First-principles data

Compound	Space group	System	Theory	Remark	Calculated bandgap [eV]
cubic SnNiSc(110) slab	No. 216	slab thickness = 6.5 Å	PBEsol+DMFT	-	0.00
cubic NiNaRb₂F₆	No. 225	-	r²SCAN+rVV10	doubtful: the run may have ended in a false, metastable or unconverged electronic or spin state	0.00
AlY₃Se₂	-	(001) thin film, around 13 Å in thickness, indices relative to the ordered structure's axes	HSE12s	-	0.00
tetragonal Fe₅TaTi₄(110) slab	No. 123	slab thickness = 6.2 Å	DFT-PBEsol	-	0.00
Ba2SrSeO6	Fm-3m	(110) surface, 11.8 Å film	hybrid DFT (HSE06)	-	3.17
tetragonal Cu₄Ni₂Sc(101) slab	No. 139	slab thickness = 7.4 Å	hybrid DFT (HSE06)	-	0.00
Li2BaSrBi2	C2/m	-	LC-ωPBE	-	4.93
tetragonal Ni₂Ru₄ScHf₅	No. 139	-	hybrid DFT (HSE06)	-	0.00
MgTeMoO6	P21212	sheet, 2 layers	hybrid DFT (HSE06)	-	4.20
tetragonal VInO₄	No. 88	-	hybrid DFT (HSE06)	-	3.20
monoclinic BiCaO₂Cl(001) slab	No. 11	slab thickness = 14.9 Å	DFT-PBEsol	-	3.74
monoclinic NbTaAs₂	No. 7	-	PBEsol+DMFT	-	0.00